DFT results

HSE06-D3(BJ)//r2SCAN+rVV10 gives the reaction GaH(g) → GaH* (adsorption of a growth species) on clean InN(0001) 2x2, In adatom model (surface supercell of 1.30 nm²) (remark: not checked against measurements) an adsorption energy (negative if bound) of -2.81 eV.